DFT-r2SCAN predicts that LiMnTe2 (Fd-3m) has a net magnetization of 1.00 μB per atom.
r²SCAN+U gives Cu3SiO4 (I-42m) a spin-spiral wavelength λ of 10 Å, a deviation from collinearity of the nearest mutually rotated spins in the spin spiral of 23 ° and a twist rate of the spin spiral of 357 ° per nm.
DFT-r2SCAN gives Ni2AlO4 (P4332) a computed direct band gap of 0.17 eV.
DFT-r2SCAN gives Co2IrSn (P-3) a ΔHf of -0.01 eV atom⁻¹.
DFT-r2SCAN gives MgPtSn2 (R-3m) a net magnetization of 0.00 μB per atom.
spin-polarised G0W0@HSE06 (with r²SCAN+U's spin-orbit coupling added) predicts that ilmenite-type NiMnO3 (start: HSE06) has a G0W0(HSE06) quasiparticle gap including SOC of 3.48 eV, a CBM spin splitting (G0W0+SOC, HSE06 starting point) of 0.26 eV and an onset of unoccupied d states measured from EC (G0W0+SOC, HSE06 starting point) of 0.00 eV.
DFT-r2SCAN predicts that AlSi3N5 (Pm) has a computed direct band gap of 2.92 eV.
r²SCAN+rVV10 gives CeCoPN (P4/nmm) a net magnetization of 0.00 μB per atom.